First-principles data

crystal; space group; theory; result
Sc6AsSe2S3; #12; r²SCAN; "absorption cross section per unit volume of a small sphere in water from 400 to 700 nm 28 μm²/μm³; absorption cross section per unit volume of a small sphere in water from 700 to 1350 nm 12 μm²/μm³"
LaNb4O6; P4/mmm; r²SCAN; "stiffness matrix element C11 460 GPa; stiffness matrix element C12 114 GPa; stiffness matrix element C13 122 GPa; stiffness matrix element C33 336 GPa; stiffness matrix element C44 91.7 GPa; stiffness matrix element C66 108 GPa"
K2ScNpS4; #10; r2SCAN+rVV10; "S 3p orbital occupancy per atom 4.9; mean energy of the filled sulfur 3p states measured from the valence band edge -3.68 eV"
Hf2RuZn; #123; r²SCAN; "electric field gradient Vzz at Hf -20.0 ×10²¹ V/m²; Hf-site field-gradient asymmetry parameter 0.79; absolute value of eQV_zz/h at the hafnium nucleus 1626 MHz; highest NQR transition frequency for Hf 325 MHz; electric field gradient Vzz at Ru 1.70 ×10²¹ V/m²; Ru-site field-gradient asymmetry parameter 0.00"